Computed values

monoclinic FeCd2SbO6(001) surface (space group P21/c) by r²SCAN => surface energy γ 1.25 J m-2
LuTaO4 (space group P2/c) by MPB, on r2SCAN with the gap of HSE06 => minimum pitch between two waveguides at 633 nm 1027 nm
Bi2O2(TeO3) (space group Aem2) by r2SCAN+D4 => compression modulus 51 GPa
monoclinic GaNaTeO5 (space group C2/c) by r2SCANh (remark: without LO-TO splitting) => highest optical phonon frequency at Γ 872 1/cm